DFT results

ωB97M-V//PBE0-D3(BJ) gives the gas-phase reaction TeH(OEt) → TeH + OEt (remark: not checked against measurements; spin-orbit coupling is treated only roughly) a bond dissociation enthalpy at 298 K of 192.7 kJ/mol, a Gibbs energy of reaction at 298 K and 1 bar of 147 kJ/mol, a Gibbs energy of reaction at 500 K and 1 bar of 115 kJ/mol and a Gibbs energy of reaction at 700 K and 1 bar of 84 kJ/mol. r²SCAN gives interstitial O at the Σ7 (321)[-111] symmetric tilt grain boundary in CsCl-type RuAl (most favorable interstitial site, 1 solute per 1.00 nm² of boundary) (remark: not checked against measurements) a segregation energy from an interstitial site in bulk RuAl (negative if bound) of -1.01 eV. a collision-limit estimate on ωB97M-V//PBE0-D3(BJ) predicts that the gas-phase reaction TaCl4(OEt) → TaCl4 + OEt (remark: not checked against measurements; unsure, as CCSD(T) disagrees) has a log10 of an upper bound on the high-pressure rate constant in s⁻¹ (200 °C) of -22.2, a log10 of an upper bound on the high-pressure rate constant in s⁻¹ (300 °C) of -14.9 and a log10 of an upper bound on the high-pressure rate constant in s⁻¹ (400 °C) of -9.8. r²SCAN + harmonic transition-state theory gives V_O defect in the interface region of a-HfO$_2$ on a-InGaZnO$_4$ (1.9 Å into the amorphous HfO2 from interface 1, total charge +2, reaction: H in the O vacancy + H on a nearby anion → the vacancy + H2) (remark: one path at one site in one model; only H's modes are counted; no tunnelling; not checked against measurements) a kinetic isotope effect on the reverse rate, hydrogen over deuterium (at 125 °C) of 2.5 and a kinetic isotope effect on the reverse rate, hydrogen over deuterium (at 400 °C) of 2.2. B3LYP-D4/C-PCM predicts that the second transition state in the aqueous oxidation of the Ge-Si bond of GeH(SiH3)(OH)-SiH3 (a cluster model of SiGe) by peracetic acid (3 further explicit waters, etchant at 1 mol/L, multistep oxidation; at this point: Ge-O forms, Ge-Si breaks, O-O breaks and 2 H transfers) has a Ge-Si distance (bond to the leaving group) of 2.484 Å, a magnitude of the imaginary frequency of 453 cm-1, a Ge-O distance (forming bond) of 2.686 Å and an angle between the forming bond and the bond to the leaving group of 40 degrees. ωB97M-V/SMD//B3LYP-D4 predicts that the aqueous reaction of water with the SiO$_2$ model cluster Si(OH)$_3$-OSi(OH)$_3$ that breaks the Si–O bond (neat H₂O, associative path, 4 added explicit H₂O) (remark: this method missed its lab check) has a Gibbs energy of the reactant complex relative to the separated reactants (25 °C) of 3.0 kJ/mol, a Gibbs energy of the intermediate relative to the separated reactants (adduct, 25 °C) of 78.0 kJ/mol and a Gibbs energy of the product complex relative to the separated reactants (25 °C) of 20.3 kJ/mol. HSE06 gives a Sc-on-Si substitution in β-Si$_3$N$_4$ (P6$_3$/m, hexagonal) (N↑ − N↓ equivalent to 1 μB at q = 0 and 0 μB at q = -1) (remark: from an extrapolated curve; such barriers missed their lab check, and real ones can be far lower) a classical capture barrier from the configuration-coordinate curves (hole capture at charge -1) of 0.00 eV and a Marcus capture barrier (hole capture at charge -1) of 0.01 eV. LAK on r²SCAN geometries gives an O atom (bonded to 1 In, 1 Ga and 1 Zn; 4.00 Å from the defect) at interstitial H (charge -1; as a hydroxyl; nearest metals Zn at 2.4 Å, Zn at 2.4 Å, Ga at 2.7 Å, In at 3.0 Å and Zn at 3.4 Å) in amorphous InGaZnO4 of low density (5.24 g/cm³) (remark: such values missed their lab check; a learned potential made the glass; metals trap two of the electrons, and in HSE06 such forms are almost never as stable as charge +1; includes a lasting rearrangement of the glass) a quadrupole coupling C_Q of ¹⁷O of 5.51 MHz. B2GP-PLYP-D3(BJ)//ωB97X-D3(BJ) predicts that the gas-phase dissociative electron attachment e⁻ + AlMe3(SMe2) → AlMe2(SMe2)⁻ + CH3 (remark: not checked against measurements; a ground state's spin is unsure) has a thermochemical threshold energy at 0 K of 3.22 eV. RPBE ΔSCF on r²SCAN+rVV10 geometries gives a Co atom (in C5H5Co; bonded to 5 C, and to 4 Mo of the surface) of the adsorbed product of the step Co(C5H5)(CO)* → Co(C5H5)* + CO* (earlier: CoCp(CO)2 dissociates at its bond to CO) on pristine Mo(110) (coverage = 0.89/nm2) (remark: its lab check passed, but had no case like this; its calibration, in a metal, may not carry over; the product may have lower forms; less sure for a transition metal in a compound) a core-level Co 2p3/2 binding energy (from the Fermi level, calibrated to one measured line) of 778.63 eV. r²SCAN+rVV10 gives the band of the antisymmetric Ti-N stretch of NH bonded to three Ti (mixed with the skeletal bend at NH bonded to three Ti; 6 modes per cell) on TiN(111), with a full layer of NH in the places of the next N (supercell cross-section 0.9 nm²) (remark: an idealized termination) a mean length of the stretching bonds of 2.030 Å and a Cartesian force constant between the bond's two atoms (along the bond) of 4.2 eV/Å². r²SCAN predicts that VSi$_2$ (P6$_2$22, hexagonal) has a bulk modulus (uniform strain with no internal relaxation) of 189 GPa. HSE06 on r²SCAN geometries gives GaN (P63mc) at a doping level of 1.2×10²¹ cm⁻³ (2.78% substitution of Ga by Mg) (non-SOC calculation, ordered array of neutral impurities, host at its undoped r2SCAN lattice constants) (remark: not checked against measurements) a band velocity relative to the undoped band's (corrected for the array's band folding, at the Fermi surface) of 0.99, a spectral weight kept by the unfolded band (at the Fermi surface) of 83 %, a share of the band on Mg (at the Fermi surface) of 0.8 % and a share of the band on the replaced atom before doping (at the Fermi surface) of 0.6 %. HSE06 gives interstitial C in monoclinic HfO2 (P21/c) (net spin 0 μB at charge +2 and 1 μB at charge +1) (remark: such values missed their lab check) an emission width at 0 K (electron capture at charge +2) of 0.52 eV. ωB97M-V//ωB97X-D3(BJ) gives gaseous PF2⁻ (anion of: phosphorus difluoride) a ground-state spin multiplicity of 1. r²SCAN+rVV10 gives the originally adsorbate-free (111) facet of bixbyite In$_2$O$_3$ after an uptake of 6.8 HBr per nm² (1.78 nm^2 surface supercell) (remark: a rebuilt layer, which a real surface needn't reach) a number of broken back bonds in the cell of 10. HSE06 gives vacancy-assisted diffusion of substitutional Si on Ga sites in zinc-blende GaP (path: the lowest for long-range travel, charge -2) (remark: not checked against measurements) a lowest principal value of the saddle's elastic dipole less the ground state's orientation average (positive if it expands the crystal) of -5.1 eV, a middle principal value of the saddle's elastic dipole less the ground state's orientation average (positive if it expands the crystal) of -3.6 eV and a highest principal value of the saddle's elastic dipole less the ground state's orientation average (positive if it expands the crystal) of 5.3 eV. r²SCAN-D4//ωB97X-D3(BJ) gives the gas-phase dissociative ionization e⁻ + BMe3(AsH3) → BMe3⁺ + AsH3 + 2 e⁻ (remark: not checked against measurements) a thermochemical threshold energy at 0 K of 9.51 eV. r²SCAN with HSE06 band edges gives interstitial Ru in 3C-SiC (F-43m) (remark: a lower state may be missing; less sure for a partly filled d or f shell) a transition level above valence band (+2/+1) of 1.99 eV and a transition level below conduction band (+2/+1) of 0.24 eV. ωB97M(2)//PBE0-D3(BJ) predicts that the gas-phase reaction Mg(tBu)2 → MgH(tBu) + Me2C=CH2 (remark: not checked against measurements) has an activation enthalpy at 298 K (one step) of 143.9 kJ/mol. harmonic transition-state theory on optB88-vdW//rev-vdW-DF2 gives the reaction cyclo[C(C)CCHCHCHCH]* → cyclo[C(C)CCCHCHCH]* + H* on Ru(10-15) (remark: the same calculation in rev-vdW-DF2 missed its lab check on barriers) a log10 of the forward rate constant in s⁻¹ (200 °C) of 1.7, a log10 of the forward rate constant in s⁻¹ (300 °C) of 3.7, a log10 of the forward rate constant in s⁻¹ (400 °C) of 5.2 and a log10 of the backward rate constant in s⁻¹ (300 °C, per site at unit coverages) of 5.8. r²SCAN-D4//ωB97X-D3(BJ) gives vapor-phase AlO(OH) splitting into neutral AlO and OH fragments (remark: not checked against measurements) a bond dissociation energy at 0 K of 4.61 eV. r²SCAN-D4//ωB97X-D3(BJ) predicts that the gas-phase dissociative ionization e⁻ + TeCl(NEtMe) → TeCl⁺ + NEtMe + 2 e⁻ (remark: not checked against measurements) has a thermochemical threshold energy at 0 K of 10.56 eV. r²SCAN gives the complex formed by a Ga-on-Si substitution and a B-on-Si substitution in low quartz (SiO$_2$) (charge -1, C1 symmetry, local vibrational mode: the only one, in a phonon gap) (remark: its lab check passed, but had no case like this; may lie within the host's longitudinal optical band) a harmonic wavenumber of 913 cm-1, a harmonic wavenumber (¹⁰B in place of ¹¹B at the defect's B) of 932 cm-1 and a harmonic wavenumber (³⁰Si in place of ²⁸Si at a nearby Si) of 906 cm-1. HSE06 gives a Si-on-N substitution in zinc-blende BN (in the q = -1 charge state) a distance from Si to B (the 4 nearest B) of 1.78 Å and a stretching force constant between Si and B (the 4 nearest B) of 28.4 eV/Å². optB86b-vdW predicts that an α-In$_2$Se$_3$/α-In$_2$Se$_3$ bilayer (top layer fourfold side down, bottom layer fourfold side up) undergoing interlayer translation from AcBbA BcCaB to AcBbA CaAbC (stacking order: bottom → top, anions: uppercase) (remark: not checked against measurements; a layer's own planes slip at some shifts, so it may keep its form only by symmetry; sensitive to the choice of valence shells) has an energy of a shear domain wall (Frenkel-Kontorova model) of 0.636 eV/nm, an energy of a tensile domain wall (Frenkel-Kontorova model) of 1.156 eV/nm and a width of a tensile domain wall (Frenkel-Kontorova model) of 6.23 nm. LDA on r²SCAN+rVV10 geometries predicts that a free-standing (111) film of 3 cation layers cut from cubic P-43m ZrO2 (bare, held to its symmetry) (remark: not checked against measurements) has an energy of the crystal that it was cut from relative to the bulk monoclinic (P21/c) phase of 65.1 meV per cation. r²SCAN-D4//ωB97X-D3(BJ) gives the gas-phase ion-pair formation e⁻ + GaMe(hfac) → Ga(hfac)⁻ + CH3⁺ + e⁻ (hfac: hexafluoroacetylacetonato) (remark: not checked against measurements) a thermochemical threshold energy at 0 K of 9.59 eV. binary-encounter-Bethe (BEB) theory on Hartree-Fock orbitals with an ωB97M-V threshold predicts that gaseous HNC (name: hydrogen isocyanide) (remark: not checked against measurements) has a total electron-impact ionization cross section at 15 eV of 0.274 Å², a total electron-impact ionization cross section at 20 eV of 1.10 Å², a total electron-impact ionization cross section at 30 eV of 2.25 Å², a total electron-impact ionization cross section at 50 eV of 3.31 Å², a total electron-impact ionization cross section at 70 eV of 3.61 Å² and a total electron-impact ionization cross section at 100 eV of 3.59 Å². r²SCAN gives TiNiGe (Pnma, orthorhombic) (r2SCAN-optimized geometry with lattice parameters b < a < c) a mean Fermi velocity of 2.28 ×10⁵ m/s. r²SCAN-D4//ωB97X-D3(BJ) gives the gas-phase dissociative ionization e⁻ + Rh(CNMe) → Rh⁺ + CNMe + 2 e⁻ (CNMe: methyl isocyanide) (remark: not checked against measurements; an atom's spin-orbit lowering may be too small) a thermochemical threshold energy at 0 K of 10.04 eV. ωB97M-V//ωB97X-D3(BJ) gives the gas-phase reaction FeBr$_2$(CO)$_4$⁻ → FeBr(CO)$_4$⁻ + Br (remark: not checked against measurements; far from the other functionals; the double hybrid and the other functionals disagree) a dissociation energy at 0 K of 2.10 eV.